triclinic C12H10Cl3N2Sb (001) (#2), Cl-terminated, with H2Cl beneath, from the bulk band edges by r2SCAN+rVV10 → VBM depth below vacuum 6.16 eV
LiTiO(PO4) (Pnma), (100) surface, ending in O over O, Ti, O2P and O, from the bulk band edges by HSE06 hybrid DFT → VBM depth below vacuum 11.62 eV
2H delafossite silver indium oxide (10-10), AgO2-terminated, with 2 In beneath, from the bulk band edges by r2SCAN meta-GGA → VBM depth below vacuum 5.88 eV
cubic ordered In0.875Ga0.125P (110) (#216), P-terminated, with In4P2 beneath, from the bulk band edges by HSE06 hybrid DFT → VBM depth below vacuum 5.56 eV